{"formula": "alpha-Al2O3", "case": "C–Ge defect pair (C_O–Ge_Al), charge +1, C1 symmetry", "xc": "RPBE at r2SCAN's lattice", "length of the defect's C-Ge bond [Å]": 1.858}